Computed values

- AgAu2TaTe4 (P-42c), (001) surface: r²SCAN+rVV10 γ_surf 0.4 J/m2
- Ta6CN2 (2-1-12) surface (P312, trigonal): GGA-PBEsol γ_surf 3.2 J/m2
- Hf2TaNbC4 (1 1 1) surface (P2/m, monoclinic): r2SCAN meta-GGA γ_surf 1.7 J/m2
- Lu2HfSnS6 (0 1 0) surface (Pmc2_1, orthorhombic), another cut: r²SCAN+rVV10 γ_surf 0.2 J/m2
- ZnTi6N4 (1 3 0) surface (Cmcm, orthorhombic): r2SCAN meta-GGA γ_surf 1.8 J/m2
- MnIrB (1 7 0) surface (Cmcm, orthorhombic): r2SCAN meta-GGA γ_surf 2.4 J/m2
- K2MoO4 (C2/m), (40-1) surface: r²SCAN+rVV10 γ_surf 0.4 J/m2
- K3SbO (Cm), (31-1) surface: r²SCAN+rVV10 (remark: perhaps lowered by a distortion) γ_surf 0.4 J/m2
- Li11Nb3WO15(O2) (Cm, monoclinic), (0 1 0) facet: r2SCAN meta-GGA γ_surf 0.8 J/m2
- MnCo2Si2 (P-3m1), (10-10) surface: r2SCAN meta-GGA γ_surf 1.8 J/m2
- Pt2Sc2O7 (1 1 1) surface (Fd-3m, cubic): r2SCAN meta-GGA (remark: may be polar) γ_surf 1.8 J/m2
- KLiCe2O5 (I4/mcm), (101) surface: r2SCAN meta-GGA γ_surf 0.8 J/m2
- LaNi2Ru3 (30-31) surface (P6/mmm, hexagonal): r2SCAN meta-GGA γ_surf 2.0 J/m2
- lutetium iron garnet (Lu3Fe5O12), (1 0 0) facet: r²SCAN+U γ_surf 1.3 J/m2
- Zr16Si4C5N15 (10-11) surface (P3m1, trigonal): r2SCAN meta-GGA γ_surf 2.3 J/m2
- YZr2VO8 (I-42m), (102) surface: r2SCAN meta-GGA γ_surf 1.4 J/m2